First-principles data

- Na2Li2PaSe4 (C2/m): r²SCAN magnetisation 0.053 T
- MnNi₅Ge (P4/mmm): r²SCAN magnetisation 0.71 T, spin polarisation at Fermi level -35 %